DFT results

With B2GP-PLYP-D3(BJ)//ωB97X-D3(BJ), we obtain for gaseous MnH(CO)3⁺ (sextet, cation of: tricarbonylhydridomanganese) (remark: a ground state's spin is unsure) an electronic spin-state splitting E_quartet − E_sextet of 0.17 eV.